Computed values

atomic F adsorbed on clean Cu(110), coverage of 0.93 × 10¹⁴ cm⁻² / rev-vdW-DF2 / shortest bond from adsorbate F to surface Cu 1.96 Å